Relaxed structures from a DFT study of OH adsorbed on Ir(111) precovered with 1.9 hfac per nm²

They can include metastable forms and reference structures, such as a clean host or a free molecule. Learned potentials proposed many of the starting structures, and made any amorphous part.

A slab (C15F18H3Ir150O6), relaxed in rev-vdW-DF2 with the first 100 atoms held:
192
Lattice="13.643 0 0 -6.8215 11.8152 0 0 0 30" pbc="T T F"
Ir 1.364 0.788 6
Ir 4.093 0.788 6
Ir 6.821 0.788 6
Ir 9.55 0.788 6
Ir 12.279 0.788 6
Ir 0 3.151 6
Ir 2.729 3.151 6
Ir 5.457 3.151 6
Ir 8.186 3.151 6
Ir 10.914 3.151 6
Ir -1.364 5.514 6
Ir 1.364 5.514 6
Ir 4.093 5.514 6
Ir 6.822 5.514 6
Ir 9.55 5.514 6
Ir -2.729 7.877 6
Ir 0 7.877 6
Ir 2.729 7.877 6
Ir 5.457 7.877 6
Ir 8.186 7.877 6
Ir -4.093 10.24 6
Ir -1.364 10.24 6
Ir 1.364 10.24 6
Ir 4.093 10.24 6
Ir 6.822 10.24 6
Ir 0 0 8.228
Ir 2.729 0 8.228
Ir 5.457 0 8.228
Ir 8.186 0 8.228
Ir 10.914 0 8.228
Ir -1.364 2.363 8.228
Ir 1.364 2.363 8.228
Ir 4.093 2.363 8.228
Ir 6.822 2.363 8.228
Ir 9.55 2.363 8.228
Ir -2.729 4.726 8.228
Ir 0 4.726 8.228
Ir 2.729 4.726 8.228
Ir 5.457 4.726 8.228
Ir 8.186 4.726 8.228
Ir -4.093 7.089 8.228
Ir -1.364 7.089 8.228
Ir 1.364 7.089 8.228
Ir 4.093 7.089 8.228
Ir 6.821 7.089 8.228
Ir -5.457 9.452 8.228
Ir -2.729 9.452 8.228
Ir 0 9.452 8.228
Ir 2.729 9.452 8.228
Ir 5.457 9.452 8.228
Ir 0 1.575 10.456
Ir 2.729 1.575 10.456
Ir 5.457 1.575 10.456
Ir 8.186 1.575 10.456
Ir 10.914 1.575 10.456
Ir -1.364 3.938 10.456
Ir 1.364 3.938 10.456
Ir 4.093 3.938 10.456
Ir 6.822 3.938 10.456
Ir 9.55 3.938 10.456
Ir -2.729 6.301 10.456
Ir 0 6.301 10.456
Ir 2.729 6.301 10.456
Ir 5.457 6.301 10.456
Ir 8.186 6.301 10.456
Ir -4.093 8.665 10.456
Ir -1.364 8.665 10.456
Ir 1.364 8.665 10.456
Ir 4.093 8.665 10.456
Ir 6.821 8.665 10.456
Ir -5.457 11.027 10.456
Ir -2.729 11.027 10.456
Ir 0 11.027 10.456
Ir 2.729 11.027 10.456
Ir 5.457 11.027 10.456
Ir 1.364 0.788 12.684
Ir 4.093 0.788 12.684
Ir 6.821 0.788 12.684
Ir 9.55 0.788 12.684
Ir 12.279 0.788 12.684
Ir 0 3.151 12.684
Ir 2.729 3.151 12.684
Ir 5.457 3.151 12.684
Ir 8.186 3.151 12.684
Ir 10.914 3.151 12.684
Ir -1.364 5.514 12.684
Ir 1.364 5.514 12.684
Ir 4.093 5.514 12.684
Ir 6.822 5.514 12.684
Ir 9.55 5.514 12.684
Ir -2.729 7.877 12.684
Ir 0 7.877 12.684
Ir 2.729 7.877 12.684
Ir 5.457 7.877 12.684
Ir 8.186 7.877 12.684
Ir -4.093 10.24 12.684
Ir -1.364 10.24 12.684
Ir 1.364 10.24 12.684
Ir 4.093 10.24 12.684
Ir 6.822 10.24 12.684
Ir 10.923 0.013 14.901
Ir 1.351 2.349 14.919
Ir 4.101 2.354 14.874
Ir 6.834 2.369 14.909
Ir 9.562 2.377 14.942
Ir 12.283 2.353 14.908
Ir -0.008 4.729 14.884
Ir 2.732 4.719 14.876
Ir 5.468 4.727 14.904
Ir 8.177 4.724 14.907
Ir 10.892 4.723 14.91
Ir -4.099 7.1 14.935
Ir -1.367 7.125 14.93
Ir 1.362 7.093 14.874
Ir 4.106 7.083 14.912
Ir 6.82 7.073 14.92
Ir 8.185 9.448 14.881
Ir -2.723 9.452 14.903
Ir -0.008 9.456 14.91
Ir 2.729 9.476 14.911
Ir 5.46 9.464 14.897
Ir -4.093 11.812 14.892
Ir -1.333 11.801 14.909
Ir 1.375 11.811 14.949
Ir -6.806 11.808 14.968
Ir 1.379 8.61 17.048
Ir 0.037 1.578 17.137
Ir 2.745 1.603 17.059
Ir 5.442 1.584 17.069
Ir 8.179 1.592 17.07
Ir 4.063 3.913 17.051
Ir -1.337 3.968 17.055
Ir 1.368 3.967 17.07
Ir 9.585 3.951 17.126
Ir -2.7 6.312 17.061
Ir 0.011 6.29 17.076
Ir 2.709 6.283 17.055
Ir 5.44 6.313 17.126
Ir -4.155 8.633 17.095
Ir 4.077 8.639 17.052
Ir 6.795 8.652 17.064
Ir -5.456 10.981 17.118
Ir -0.012 11.048 17.126
Ir 2.72 10.991 17.113
Ir -2.739 11.09 17.096
Ir 10.932 1.586 17.15
Ir 6.78 3.912 17.168
Ir 8.192 6.27 17.187
Ir 5.43 11 17.189
Ir -1.364 8.669 17.324
O -4.437 9.843 18.84
C -3.145 10.416 19.032
O 3.252 10.84 19.044
O 9.419 4.472 19.063
C 8.331 5.322 19.118
O -0.098 10.664 19.117
C 4.533 11.341 19.108
C 11.228 1.082 19.23
O -0.122 1.833 19.211
C 7.069 4.425 19.246
O 5.284 6.049 19.21
C -2.147 9.309 19.256
C -0.721 9.496 19.312
C 12.385 1.784 19.748
C 5.843 5.036 19.709
H 10.324 1.307 19.812
H 7.325 3.529 19.825
H -2.537 8.454 19.815
F 1.365 8.482 19.917
F 2.551 0.477 20.021
F 5.206 9.307 20.182
C -3.244 11.425 20.192
F 4.705 0.331 20.343
C 8.539 6.269 20.318
F -3.863 6.81 20.309
F -0.452 7.336 20.346
F 7.643 7.277 20.349
C 0.06 8.584 20.273
C 5.25 10.652 20.29
F 6.549 11.022 20.384
F -1.362 3.935 20.707
F 3.77 4.464 20.729
C 5.099 4.465 20.943
C -1.351 2.622 21.047
F 5.485 3.202 21.213
F -3.467 10.763 21.355
F 8.416 5.581 21.484
F 0.021 9.121 21.512
F 4.651 10.99 21.46
F 11.173 2.359 21.744
F -0.288 2.395 21.834
F 5.359 5.233 22.02
